Calculated properties

HfRhAs, (10-10) surface slab, ~11 Å thick, indexed on the ordered crystal's axes, outermost Hf replaced by Ti | PBEsol+DMFT | calculated band gap 0.0 eV